{"compound": "TiCuB", "space_group": "R3m", "method": "r2SCAN", "formation enthalpy [eV/atom]": -0.45}
{"compound": "TaMoCo5Pt", "space_group": "P4/mmm", "method": "PBEsol", "formation enthalpy [eV/atom]": -0.22}
{"compound": "Zr6CBi", "space_group": "R-3", "method": "SevenNet-0 (machine-learned potential)", "formation enthalpy [eV/atom]": -0.33}
{"compound": "HfPdNiGa", "space_group": "F4̄3m, cubic", "method": "MS-B86bl", "formation enthalpy [eV/atom]": -0.66}
{"compound": "Cs₂Rb₂TeSe", "space_group": "Aem2, orthorhombic", "method": "MACE-MPA-0+D3(BJ) (machine-learned potential)", "formation enthalpy [eV/atom]": -1.06}
{"compound": "HfTiRuNi", "space_group": "P4mm", "method": "PBEsol", "formation enthalpy [eV/atom]": -0.55}
{"compound": "TlIBr₆", "space_group": "P1̄, triclinic", "method": "HSE06", "remark": "doubtful: it includes the strain energy of another functional's geometry", "formation enthalpy [eV/atom]": -0.33}
{"compound": "MnCdNi₂", "space_group": "I4/mmm, tetragonal", "method": "HSE06", "remark": "doubtful: it includes the strain energy of another functional's geometry", "formation enthalpy [eV/atom]": -0.04}
{"compound": "AgTlBr2Cl2", "space_group": "Cm", "method": "PET-OMat-S+D3(BJ) (machine-learned potential)", "formation enthalpy [eV/atom]": -0.76}
{"compound": "Ti₂SiN", "space_group": "R3̄m, rhombohedral", "method": "LDA", "remark": "doubtful: it includes the strain energy of another functional's geometry", "formation enthalpy [eV/atom]": -1.39}
{"compound": "MnFe5Pt2", "space_group": "Pmmm", "method": "r2SCAN", "formation enthalpy [eV/atom]": -0.21}
{"compound": "Rb₄Te₃Se", "space_group": "Pm, monoclinic", "method": "r2SCAN", "formation enthalpy [eV/atom]": -1.04}
{"compound": "Ga₃B₂SbN₃As₃", "space_group": "P31m, trigonal", "method": "r2SCAN", "formation enthalpy [eV/atom]": 0.01}
{"compound": "AgCd₂AlSe₄", "space_group": "I4̄2m, tetragonal", "method": "LDA", "formation enthalpy [eV/atom]": -0.55}
{"compound": "LaGa₃", "space_group": "I4/mmm, tetragonal", "method": "PET-OMat-S (machine-learned potential)", "formation enthalpy [eV/atom]": -0.47}
{"compound": "Fe₇Co", "space_group": "Fm3̄m, cubic", "method": "rVV10", "remark": "doubtful: it includes the strain energy of another functional's geometry", "formation enthalpy [eV/atom]": 0.15}
{"compound": "CaMgZn₂Se₄", "space_group": "Imm2, orthorhombic", "method": "vdW-DF3-opt1", "remark": "doubtful: it includes the strain energy of another functional's geometry", "formation enthalpy [eV/atom]": -1.05}
{"compound": "HgGa₄P₄Te", "space_group": "R3m, rhombohedral", "method": "r2SCAN", "formation enthalpy [eV/atom]": -0.36}
{"compound": "Ca₂ScCu₄Ge₃", "space_group": "P4̄m2, tetragonal", "method": "AM05", "remark": "doubtful: it includes the strain energy of another functional's geometry", "formation enthalpy [eV/atom]": -0.36}
{"compound": "Zr2P2Te", "space_group": "Immm", "method": "HSE06", "remark": "doubtful: it includes the strain energy of another functional's geometry", "formation enthalpy [eV/atom]": -1.04}
{"compound": "Cu₂PtNiAl₄", "space_group": "Imma, orthorhombic", "method": "r2SCAN", "formation enthalpy [eV/atom]": -0.56}
{"compound": "Ba₂HgMoO₆", "space_group": "Fm3̄m, cubic", "method": "r2SCAN", "formation enthalpy [eV/atom]": -2.31}
{"compound": "Sr2CuH6", "space_group": "P-3m1", "method": "PBEsol", "formation enthalpy [eV/atom]": -0.35}
{"compound": "Ga₅N₂PAs₂", "space_group": "Imm2, orthorhombic", "method": "PET-MAD-S 1.6 (machine-learned potential)", "formation enthalpy [eV/atom]": -0.31}